Computed values

compound; case; theory; silicon–nitrogen separation along the bond to the leaving group [Å]; new-bond length d(Si–O) [Å]; angle θ between the newly formed bond and the bond to the leaving group (LG) [degrees]
seventh intermediate in the aqueous cleavage of the Si-N bond of SiF2-NH in the ring SiF2NH(SiH2NH)2 (a cluster model of silicon nitride) by water (helped by H3PO4); "3 further explicit waters, etchant at 1 mol/L, associative path; at this point: adduct"; B3LYP-D4/C-PCM; 1.867; 1.659; 117